Computed values

Sc3Al2N2 [R-3m] / r2SCAN meta-GGA / ΔH_f -1.30 eV per atom
Ca5B3N6 [Im-3m, no. 229] / r²SCAN+rVV10 / ΔH_f -1.31 eV per atom
GaNb3Si5 [P3121, no. 152] / r2SCAN meta-GGA / ΔH_f -0.49 eV per atom
HfPbO4 [Cmmm, no. 65] / r2SCAN meta-GGA / ΔH_f -2.35 eV per atom
LiNa3O2 [Ibam, no. 72] / r2SCAN meta-GGA / ΔH_f -1.45 eV per atom
Cu3TiO4 [P2/m] / r²SCAN+U / ΔH_f -1.62 eV per atom
CaFeO3 [Pnma] / r²SCAN+U / ΔH_f -2.23 eV per atom
SnRhRuLi [F-43m, no. 216] / r²SCAN+rVV10 / ΔH_f -0.24 eV per atom
InTaO3 [Fd-3m] / r2SCAN meta-GGA / ΔH_f -2.44 eV per atom
Al7Cu16LaCa5 [I4mm, no. 107] / r2SCAN meta-GGA / ΔH_f -0.25 eV per atom
AlNa4Se3 [C2/m, no. 12] / r²SCAN+rVV10 / ΔH_f -1.18 eV per atom
Au3NbTe4 [P-43m] / r²SCAN+rVV10 / ΔH_f -0.24 eV per atom
CoFe2 [I4/mmm, no. 139] / r2SCAN meta-GGA / ΔH_f -0.17 eV per atom
ZnCuNaTe2 [P3m1, no. 156] / SCAN / ΔH_f -0.49 eV per atom
V6CN [Pnn2, no. 34] / r2SCAN meta-GGA / ΔH_f -0.54 eV per atom
Ti3CN2 [I4/mmm] / r2SCAN meta-GGA / ΔH_f -1.65 eV per atom